DFT results

Compound  Symmetry  Case  Functional  Remark  Bond distance r_Cd–Te (bond with the largest elongation, ε_tensile = 18%) [Å]  Bond distance r_Cd–Te (bond with the largest elongation, ε_tensile = 21%) [Å]  Bond distance r_Cd–Te (bond with the largest elongation, ε_tensile = 24%) [Å]  Bond distance r_Cd–Te (bond with the largest elongation, ε_tensile = 27%) [Å]
CdTe  F-43m  in uniaxial strain normal to (110), lateral lattice held  r2SCAN  past the first instability in r2SCAN  3.150  3.221  3.295  3.372